DFT results

Formula & Symmetry & Functional & Phonon-induced electrical resistivity parallel to the basal plane at room temperature [micro-ohm cm] & Phonon-limited electrical resistivity ρ$_{c}$ at room temperature [micro-ohm cm] & EPC constant λ & Mean free path of electrons at room temperature [nm] \\
\hline
tetragonal Mg$_{2}$ScPd$_{3}$ & #123 & r²SCAN & 8.413 & 6.447 & 0.250 & 13.77 \\